Calculated properties

a free-standing (001) film of 2 cation layers cut from θ (C2/m) Al2O3, indexed on a 11.8 × 2.9 × 5.6 Å cell, bare / LDA on r2SCAN+rVV10 geometries (remark: not checked against measurements) / energy of the crystal that it was cut from relative to the bulk α (corundum, R-3c) phase: 127.8 meV per cation